Q: What does r²SCAN give for Fe4GaGe3 in R3?
A: The volume is 13.0 Å³ per atom.

Task: estimate the r²SCAN shifted to the HSE06 gap result for CuNaSSe2Zr in C2/m.
Answer: refractive index at long wavelengths 2.98, electronic permittivity 8.87, refractive index at 589 nm 3.47, birefringence at long wavelengths 0.549, birefringence at 589 nm 1.099 and onset of direct absorption at 1 per μm 0.98 eV

Q: What does r²SCAN give for BiIn6Mg in C2/m?
A: The elastic constant (C46) is 0.4 GPa.

Task: estimate the r²SCAN result for Li8AuIn2 in R-3m.
Answer: resistivity times mean free path along worst axis 24.0 ×10⁻¹⁶ Ω m²

Task: estimate the HSE result for KLi6O6Pt in R-3m.
Answer: computed gap of one spin 4.39 eV

Q: What does r²SCAN+rVV10 give for Ag2Br8PbPu in P-1?
A: The electron density of states mass is 9.7 m_e, the effective density of conduction states at 300 K is 7.6e+20 per cm³, the distance to the next conduction band of its spin is 0.27 eV, the distance to the conduction bottom of the other spin is 1.28 eV, the hole mass is 2.0 m_e and the hole density of states mass is 3.7 m_e.

Q: What does r²SCAN+rVV10 give for Cu2HgGeTe2Se2 in Fmm2?
A: The electrons per atom (filled shells, Cu 3d) is 9.8, the band centre from the Fermi level (filled shells, Cu 3d) is -2.30 eV, the electrons per atom (filled shells, Hg 5d) is 10, the band centre from the Fermi level (filled shells, Hg 5d) is -7.37 eV, the electrons per atom (filled shells, Ge 4s) is 1.4 and the band centre from the Fermi level (filled shells, Ge 4s) is -9.84 eV.

Q: What does r²SCAN give for Au5LaSc4 in P4/mmm?
A: The resistivity times mean free path along worst axis is 42.0 ×10⁻¹⁶ Ω m².

Q: What does r²SCAN give for Ca2H4Pt in Pmmn?
A: The electron mass (along a) is 0.54 m_e, the electron mass (along b) is 0.56 m_e and the electron mass (along c) is 1.1 m_e.

Task: estimate the r²SCAN+rVV10 result for As2BNaRb2 in C2/m.
Answer: formation energy -0.48 eV per atom

Task: estimate the r²SCAN result for Co2Zn11 in I-43m.
Answer: bulk modulus 114 GPa

Task: estimate the r²SCAN result for Ca3Ir4Al7 in C2/m.
Answer: interband ε2 (3 eV) 11 and interband ε2 (5 eV) 5.8